Calculated properties

Formula & Symmetry & Case & Functional & Remark & Result \\
\hline
Rb4OBr2 (100) & I4/mmm, No. 139 & thickness t = 5.4 Å & PBEsol+D3 & - & calculated direct band gap 1.389 eV \\
HfTi2VN4 & P4mm & Sn substituting for Ti (site 1 of 2), 1 in 8 & hybrid DFT (HSE06) & doubtful: the cells may be in different spin or electronic states, so their differences needn't come from the stated change & density of states N(E) averaged over approximately EF ± 0.4 eV 0.254 states/eV per atom \\
Ti6Zr2Si7Ge & Cm, No. 8 & neutral antisite Zr on the Ti sublattice (Zr(Ti)) (site 3 of 5), supercell of 32 atoms & r2SCAN+SOC & - & density of states N(E) averaged over approximately EF ± 0.4 eV 0.355 states/eV per atom \\
Cu4NiPt5 & P4/mmm, No. 123 & - & DFT-PBEsol & - & aggregate shear-wave velocity VS 2.163 km s⁻¹; Debye temperature ΘD from the average sound velocity 306.5 K \\
sigma-Ni2P2O7 & P21/c & (010) surface, 9.8 Å film & DFT-PBEsol & not the ground state & electron affinity χ 5.97 eV \\
Mo2SSe2Te & Cm, No. 8 & atomically thin sheet, 4L & r2SCAN+D3(BJ) & - & cleavage energy Ecl 0.48 J/m^2 \\
Sn2Ge2STe3 & P-1 & - & hybrid DFT (HSE06) & - & lattice parameter along the a axis 4.236 angstrom; cell parameter along the b axis 7.408 angstrom; unit-cell edge length c 7.442 angstrom; density 5.999 g/cm^3; average nearest-neighbour interatomic distance 2.863 angstrom; S–neighbour distance averaged over the 6 closest atoms 2.932 angstrom \\
CuAuPdSc & I-4m2, No. 119 & Ag on the Pd site (Ag(Pd)), 1 in every 8 substituted & DFT-PBEsol & - & density of states N(E) averaged over approximately EF ± 0.4 eV 0.370 states/eV per atom \\